Calculated properties

1. HfZrMo4O16 (C2), at 20 GPa: B3PW91 computed band gap 4.54 eV
2. LaVO3 (Imma): r2SCAN meta-GGA largest spin moment on one atom 1.802 μB [experimental value: LaVO3 (phase not stated): ordered moment 1.3 μB (for V, C-type antiferromagnetic phase, approximate)]